Simulation summary

The reaction O-H* + WF6 → O-WF5* + HF at a full inhibitor layer of (dimethylamino)trimethylsilane (bound by SiMe3(NMe2) + H* → SiC3H9* + C2H7N; 2.8 per nm²), less one molecule per cell, on amorphous SiO₂ with 4.1×10¹⁴ OH/cm² (1.45 nm² supercell, gas pressure 10 Pa) was studied in transition-state theory on HSE06-D3(BJ)//r2SCAN+rVV10 (remark: not checked against measurements; one patch of a glass that a learned potential made; the slab has a lower form; with estimated vibrations), where its Arrhenius activation energy for reaction from the adsorbed state (400 °C) equals 1.07 eV, its log10[k(400 °C)/s⁻¹] for the adsorbed precursor state reacting equals 3.5, its common logarithm of the rate coefficient for the reverse process (per second) at 400 °C equals 9.1 and its log10 of the reaction probability per surface collision at 400 °C equals -9.6.